Simulation summary

When ThB$_{12}$ [Fm-3m] is calculated with Ziman's formula (on r²SCAN's electron-phonon coupling, with PBEsol's spin-orbit correction), the r2SCAN phonon-limited temperature coefficient of resistivity α at 300 K with any correction for spin-orbit coupling is 0.585 % per K.

We ran DFT (r2SCAN) on the (111) surface of Ba2Ir3O8 [C2/m] and found that its specific surface energy is 0.87 J m-2.

We ran DFT (LDA) on LaZn$_{9}$Al$_{2}$ [I4$_{1}$/amd] and found that its shear modulus μ is 48 GPa and its modulus of elasticity in tension is 125 GPa.

When Pb5Zr2Ti3O15 [Pmm2] is calculated with DFT (r2SCAN), the net spin moment is 0.00 Bohr magnetons per atom.